compound, symmetry, system, theory, remark, result
diamond cubic Si, Fd-3m, "S on Si's site next to Zn on Si's site, charge +1, spin 1/2, about Cs symmetry, nucleus: Si with 4 Si at 2.36 to 2.37 Å, 3.83 Å from the atom with the most spin, mean of 2 alike", PBEsol on HSE06 geometries, probably depends on the cell's size, net spin on the atom (in its Voronoi cell) 0.023 electrons
baddeleyite-type hafnium dioxide, -, "pair made of interstitial N and a substitutional Ti impurity at the Hf site, charge +2, spin 1/2, about C1 symmetry, nucleus: Hf with 7 O at 2.03 to 2.29 Å and 1 N at 2.93 Å, 2.93 Å from the atom with the most spin", HSE06, -, net spin on the atom (in its Voronoi cell) 0.006 electrons; net p spin on the atom (in its PAW sphere) 0.001 electrons; net d spin on the atom (in its PAW sphere) 0.004 electrons
4H-carborundum, -, "pair made of a substitutional F impurity at the C site and a C-on-Si antisite defect, 4H polytype, charge 0, spin 1/2, on the hexagonal site of Si and the quasi-cubic site of C, about Cs symmetry, nucleus: Si with 4 C at 1.89 to 1.93 Å, 3.02 Å from the atom with the most spin, mean of 2 alike", r2SCAN on HSE06 geometries, -, net spin on the atom (in its Voronoi cell) 0.014 electrons
monoclinic zirconium oxide, -, "pair made of a substitutional Si impurity at the Zr site and a substitutional Mg impurity at the Zr site, charge -1, spin 1/2, about C1 symmetry, nucleus: O with 3 Zr at 2.06 to 2.18 Å, 2.51 Å from the atom with the most spin", r2SCAN on HSE06 geometries, this charge is never the stable one, net spin on the atom (in its Voronoi cell) 0.101 electrons
α-aluminium oxide, -, "pair made of a substitutional Zn impurity at the Al site and a substitutional Zn impurity at the Al site, charge 0, spin 1, about Ci symmetry, nucleus: Zn with 6 O at 1.91 to 2.16 Å, part of the defect, 1.98 Å from the atom with the most spin, mean of 2 alike", DD-PBE0 on HSE06 geometries, "HSE06, which gave the structure, may spread the hole too far", net spin on the atom (in its Voronoi cell) 0.050 electrons
hafnium zirconate, Pc, "pair made of a substitutional W impurity at the Hf site and a substitutional Si impurity at the Hf site, polar orthorhombic phase, Hf and Zr in alternate (001) planes, charge -1, spin 3/2, about C1 symmetry, nucleus: Si with 4 O at 1.65 to 1.68 Å, part of the defect, 3.91 Å from the atom with the most spin", PBEsol on HSE06 geometries, -, net spin on the atom (in its Voronoi cell) 0.002 electrons